Simulation summary

Compound  Space group  Method  Result
NaBa3MoO6  C2/c  r2SCAN+U shifted to the HSE06 gap  RI (long-wavelength limit) 2.10; high-frequency dielectric constant ε_∞ 4.42; real refractive index (589 nm) 1.95; double refraction at long wavelengths 0.042; Δn(589 nm) 0.275; absorption threshold for vertical transitions at α = 1 μm⁻¹ 1.80 eV
LaMg2Pd2Ga2  R-3m  r2SCAN  CIELAB lightness 72; redness (a*) 10; colour coordinate b* -1; CIE 1976 a,b chroma 10
NiV2Te4  C2/m  r2SCAN  Bader volume averaged over Ni sites 13.1 Å3; Bader volume averaged over V sites 12.0 Å3; Bader volume averaged over Te sites 31.4 Å3
HfSiP  P4/nmm  r2SCAN  interband part of Im ε(ω) at a photon energy of 3 eV 17; interband part of Im ε(ω) at a photon energy of 5 eV 16